Calculated properties

crystal  space group  system  functional  remark  result
Ge(100)-p(2×2) (clean, buckled dimers)  -  Si atom (bonded to 4 O) of intact adsorbed Si(OEt)4, adsorbed at an areal density of 0.78/nm²  r2SCAN on r2SCAN+rVV10 geometries  -  Bader charge of Si (ground state) 3.19 e; Bader charge of Si (with the core hole, counting its charge) 3.40 e; adsorbate's gain of Bader electrons with the core hole (which overstates the charge transfer) 0.15
4H-silicon carbide  #186  N-on-C substitution paired with a N-on-C substitution (N_C–N_C), 4H polytype, charge state 0, at the C site with 4 Si neighbors at 1.89 Å and the C site with 4 Si neighbors at 1.88–1.90 Å  r2SCAN meta-GGA  -  Bader charge of Si (one atom 1.7 Å from the defect's centre) 1.83 e; Bader charge of Si (mean over 2 atoms 2.3 Å from the defect's centre) 2.81 e; Bader charge of Si (mean over 2 atoms 2.4 Å from the defect's centre) 2.79 e; Bader charge of C (mean over 2 atoms 2.5 Å from the defect's centre) -2.74 e; Bader charge of Si (one atom 3.2 Å from the defect's centre) 2.80 e; Bader charge of Si (one atom 3.4 Å from the defect's centre) 2.55 e
bare amorphous HfO2  -  Si atom (in C3H9Si; bonded to 3 C, and to O of the surface) of reacted SiMe3Cl (split into C3H9Si (on O) and Cl (on Hf)), coverage 0.84 per nm²  r2SCAN on r2SCAN+rVV10 geometries  one small patch, and a learned potential made the glass; other products may be lower  Bader charge of Si (ground state) 2.89 e; Bader charge of Si (with the core hole, counting its charge) 2.17 e; adsorbate's gain of Bader electrons with the core hole (which overstates the charge transfer) 0.27
bare Si(111), with adatoms and rest atoms (2×2)  -  surface Si atom (bonded to 3 Si, and to Br of the adsorbate; 0.2 Å above the adsorbate-free surface's top heavy atom) beside reacted HBr (split into Br (on Si) and H (on Si)), coverage 0.65 per nm²  r2SCAN on r2SCAN+rVV10 geometries  the real surface's full reconstruction is left out; other products may be lower  Bader charge of Si (ground state) 0.64 e; Bader charge of Si (with the core hole, counting its charge) -0.37 e
H-terminated Si0.5Ge0.5(100)-(2×1) (one H per dimer atom)  -  surface Si atom (bonded to Si and 2 Ge, and to Ti of the adsorbate; 0.1 Å above the adsorbate-free surface's top heavy atom) beside the adsorbed product of the step Si-H* + Ti(NMe2)4 → Si-Ti(NMe2)3* + HNMe2, adsorbed at an areal density of 0.82/nm²  r2SCAN on r2SCAN+rVV10 geometries  one random arrangement of the alloy; the product may have lower forms  Bader charge of Si (ground state) -0.08 e; Bader charge of Si (with the core hole, counting its charge) -0.94 e